HSE06 run on orthorhombic RbAg2I3 (space group #31) finished: calculated bandgap energy = 2.86 eV
r²SCAN+rVV10 run on trigonal Ge3SbTe2 (space group #164) finished: crystal density = 6.59 g/cm³, ΔE vs. competing phases = 136 meV atom⁻¹, crystal binding energy relative to isolated atoms = 3.25 eV/atom, electronic density of states at the Fermi level N(EF) = 0.49 per eV per atom
r²SCAN, for the best-conducting or the mean polarisation run on hexagonal HfN (space group #194), wavelength: 1000, thickness: 10 (remark: above a zero of ε1 at 0.40 eV that is too damped to count) finished: lowest plasmon energy ħω_p (highest-conductivity or averaged polarization) = 3.31 eV
r²SCAN run on orthorhombic Ba6Ag2Zn (space group #69) finished: electron–phonon coupling constant times mean square phonon energy (r2SCAN, including any spin–orbit correction) = 21 meV², Allen-Dynes logarithmic average frequency ωln (r2SCAN, any SOC correction included) = 6.3 meV
r²SCAN+U run on La3Ni2TaO9 (space group P21/c) finished: shear modulus = 72 GPa, Young's modulus E = 187 GPa
r²SCAN+rVV10 run on CsKSb (space group R-3m), (01-12) surface finished: surface energy = 0.30 J m⁻²
r²SCAN run on orthorhombic CaTa3ON5 (space group #63), (110)-oriented surface finished: ionisation energy = 5.04 eV
r²SCAN run on orthorhombic Y3TaO7 (space group #20) finished: bulk modulus B0 = 148 GPa
r²SCAN, of the electrons alone, at long wavelengths run on rhombohedral NaBO2 (space group #167) finished: refractive index = 1.541, optical anisotropy Δn = 0.109; vs measured: refractive index = 1.461 (at 589 nm, least principal value)
r²SCAN run on cubic KBaBi (space group #216), temperature: 300 finished: r2SCAN BTE lattice thermal conductivity along c at 300 K = 2.69 W/m-K
r²SCAN+rVV10 run on rhombohedral LiLuZn2Te4 (space group #160), (0001)-oriented surface finished: surface energy = 0.38 J m⁻²
HSE06 run on LiBa6ScTe4S6 (space group P-3) finished: calculated bandgap energy = 0.64 eV